Computed values

[PET-OMat-S (machine-learned potential)] TiWNiAl5 (P2), +3% uniaxial strain along [010], other dimensions held: E_strain = 11.04 meV per atom, axial stress under uniaxial loading (tensile positive) = 7.558 GPa
[DFT (r2SCAN)] orthorhombic La3NbO7 (No. 63), +1.6% [010] uniaxial strain: E_strain = 1.438 meV per atom, axial stress under uniaxial loading (tensile positive) = 2.155 GPa
[PET-OMat-S (machine-learned potential)] Ni2GeS4 (Fd-3m), +3% biaxial strain in the (001) plane: E_strain = 5.043 meV per atom, mean in-plane stress σ_∥ (positive = tensile) = 1.831 GPa
[PET-MAD-S 1.6 (machine-learned potential)] tetragonal LuNb2Al4 (No. 139), under biaxial strain of +3% in the (001) plane, other dimensions fixed: E_strain = 25.89 meV per atom, mean in-plane stress σ_∥ (positive = tensile) = 7.363 GPa
[PET-MAD-S 1.6+D3(BJ) (machine-learned potential)] orthorhombic Cd2Mg3S3Se2 (No. 44), under biaxial strain of +1.6% in the (010) plane, other dimensions fixed: E_strain = 4.943 meV per atom, mean in-plane stress σ_∥ (positive = tensile) = 1.936 GPa
[DFT (PBEsol)] monoclinic SiO2 (No. 14), -2.25% (100) biaxial strain: E_strain = 1.353 meV per atom, mean in-plane stress σ_∥ (positive = tensile) = -0.763 GPa
[DFT (PBEsol)] rhombohedral Mg3Hg2STe4 (No. 160), +3% [1-100] uniaxial strain: E_strain = 3.429 meV per atom, axial stress under uniaxial loading (tensile positive) = 1.196 GPa
[HSE12s] wurtzite InSb (P63mc), +2.4% uniaxial strain along [0001], other dimensions held (remark: doubtful: the k-mesh, or the interpolation on it, may be too coarse): E_strain = 6.558 meV per atom, axial stress under uniaxial loading (tensile positive) = 2.531 GPa
[rVV10] cassiterite (SnO2), +0.8% [110] uniaxial strain: E_strain = 0.715 meV per atom, axial stress under uniaxial loading (tensile positive) = 2.436 GPa
[PET-OMat-S (machine-learned potential)] orthorhombic Ti2CrCoPt2Al2 (No. 47), -0.75% [100] uniaxial strain: E_strain = 0.485 meV per atom, axial stress under uniaxial loading (tensile positive) = -1.481 GPa
[DFT (r2SCAN)] trigonal In5GaP3Sb3 (No. 156), -1.2% [0001] uniaxial strain: E_strain = 1.288 meV per atom, axial stress under uniaxial loading (tensile positive) = -1.152 GPa
[GFN1-xTB (tight binding)] W (Pm-3n), -0.5% uniaxial strain along [110]: E_strain = 0.142 meV per atom, axial stress under uniaxial loading (tensile positive) = -0.525 GPa
[MS-PBEl] hexagonal AuCoO2 (No. 194), -2.25% [0001] uniaxial strain: E_strain = 6.556 meV per atom, axial stress under uniaxial loading (tensile positive) = -8.420 GPa
[DFT (r2SCAN)] In3NP2 (P3m1), +0.8% biaxial strain in the (0001) plane: E_strain = 1.233 meV per atom, mean in-plane stress σ_∥ (positive = tensile) = 1.224 GPa
[GFN1-xTB (tight binding)] ZrTi6C2N5 (Cm), -3% uniaxial strain along [010], other dimensions held: E_strain = 11.24 meV per atom, axial stress under uniaxial loading (tensile positive) = -14.67 GPa
[hybrid DFT (HSE06)] rhombohedral Ag2CuAl4 (No. 160), -3% (0001) biaxial strain (remark: doubtful): E_strain = 17.10 meV per atom
[GFN1-xTB (tight binding)] hexagonal Co3Si (No. 194), +1.5% [1-100] uniaxial strain: E_strain = 1.690 meV per atom, axial stress under uniaxial loading (tensile positive) = 3.061 GPa
[MACE-MPA-0 (machine-learned potential)] tetragonal Ni4SnSb (No. 99), [001], [110] shear strain component = +4.5%: E_strain = 1.237 meV per atom, shear stress τ = 0.587 GPa
[DFT (PBEsol)] orthorhombic CuAu5In2 (No. 25), -2% (010) biaxial strain: E_strain = 3.846 meV per atom, mean in-plane stress σ_∥ (positive = tensile) = -1.509 GPa
[CHGNet 0.3.0 (machine-learned potential)] Ti2W10Al3Cu (Fmm2), +1.5% biaxial strain in the (001) plane: E_strain = 8.871 meV per atom, mean in-plane stress σ_∥ (positive = tensile) = 6.000 GPa
[PET-MAD-S 1.6 (machine-learned potential)] TaRh2 (Cmmm), +0.75% biaxial strain in the (100) plane: E_strain = 1.521 meV per atom, mean in-plane stress σ_∥ (positive = tensile) = 2.260 GPa
[optB88-vdW] orthorhombic BaPdS2 (No. 63), under biaxial strain of -3% in the (001) plane, other dimensions fixed: E_strain = 19.75 meV per atom, mean in-plane stress σ_∥ (positive = tensile) = -4.364 GPa
[PET-OMat-S (machine-learned potential)] tetragonal ordered Hf0.5Zr0.5O2 (No. 115), -1.2% (001) biaxial strain: E_strain = 5.753 meV per atom, mean in-plane stress σ_∥ (positive = tensile) = -6.831 GPa
[DFT (r2SCAN)] trigonal Hg3ZnS2Te2 (No. 156), +2.4% (0001) biaxial strain: E_strain = 8.374 meV per atom, mean in-plane stress σ_∥ (positive = tensile) = 1.881 GPa